Simulation summary

Formula & System & Method & Remark & log10(s$_r$) at 300 °C, with s$_r$ the reactive sticking coefficient without blocking by the layer \\
\hline
reaction N2H4* → 2 NH2* on Ir(111) precovered with 1.9 hfac per nm² & 1.61 nm² cell, hfac: hexafluoroacetylacetonate & harmonic transition-state theory on optB88-vdW//rev-vdW-DF2 & the same calculation in rev-vdW-DF2 missed its lab check on clean surfaces' barriers; the barrier may be too low, as DFT didn't follow the whole path; any barrier to entering the layer is left out & 0.0 \\
surface reaction CH$_3$CH$_2$OH_ads → CH$_2$CH$_2$OH_ads + H_ads on Rh(111) with 9.9 × 10¹⁴ cm⁻² of preadsorbed F & 1.01 nm² cell & harmonic transition-state theory on rev-vdW-DF2 & this method missed its lab check on clean surfaces' barriers; any barrier to entering the layer is left out & 0.0 \\